Simulation summary

Task: estimate the GGA-PBEsol result for CsCd2BO3BrCl (R3).
Answer: calculated lowest direct bandgap 3.278 eV

Task: estimate the M06-SX result for tetragonal MgPtSi (#129).
Answer: density of electronic states g(E) within roughly 0.2 eV on either side of the Fermi level 0.339 states/eV per atom